InSb2P3S12 (space group I-4)
functional: DD-r2SCANH with spin-orbit coupling
theoretical VBM–CBM gap: 2.5 eV

TlBa2NbO6(01-15) (space group R-3m)
functional: DFT (r2SCAN)
remark: perhaps lowered by a distortion
surface energy γ: 0.8 J/m2

silicon carbide(211) (space group Pa-3)
functional: DFT (r2SCAN)
surface energy γ: 1.9 J/m2
experimental value: SiC (phase not stated): mean surface energy = 2.8 J/m² (ceramic)

Nb6InSi (space group Pm-3)
functional: DFT (r2SCAN)
density: 8.24 g/cm³
energy relative to competing phases: 81 meV per atom
cohesive energy: 5.91 eV/atom
DOS at the Fermi level: 1.30 per eV per atom

Sc2Mo3GeB2 (space group I4cm)
functional: DFT (r2SCAN)
E_form: -0.5 eV/atom

ZrSn2O6 (space group P-31m)
functional: DFT (r2SCAN)
max. principal κL (300 K, BTE, r2SCAN): 17.68 W/(m K)
lattice thermal conductivity enhancement on isotopic purification at room temperature (r2SCAN): 2.7 %

LaW2Al4 (space group I4/mmm)
functional: r2SCAN, with independent particles
extinction coefficient κ of the film at a wavelength of 365 nm: 2.51
real part of the film's complex refractive index at 365 nm: 2.48

rhombohedral CaC6
functional: r2SCAN with the coupling to phonons
Sommerfeld coefficient γ (r2SCAN, SOC-corrected where applicable): 6.09 mJ/(mol K²)

Sr5Cu2O8 (space group I4/mmm)
functional: strained cells' levels (r2SCAN, without spin-orbit coupling)
hole deformation potential: 1.7 eV

LiMgGa10O16 (space group C2221)
functional: DFT (r2SCAN)
density: 5.74 g/cm³
energy relative to competing phases: 44 meV per atom
cohesive energy: 4.88 eV/atom
DOS at the Fermi level: 0.04 per eV per atom

YPaO4 (space group I41/amd)
functional: hybrid DFT (HSE06)
volume: 13 Å3/atom

cubic hafnium pyrovanadate (space group Pa-3)
functional: r2SCAN+U+rVV10
static dielectric constant κ: 14